thermal Ir ALD on Ir(100) using (MeCp)Ir(COD) followed by H2O, doses: 10 Pa for 2 s then 100 Pa for 10 s, with 5 s purges, cod: 1,5-cyclooctadiene / a mean-field microkinetic model on rev-vdW-DF2 (worse than guessing on published processes) (remark: this model missed its lab check; the model has no sink for the precursor's carbon, so any that stays limits growth; no growth of Ir, with solid C favoured; that may be false, as this functional puts deposition too far uphill) / net GPC (Ir, 100 °C): 0.00 atoms/nm² / net GPC (Ir, 200 °C): 0.00 atoms/nm²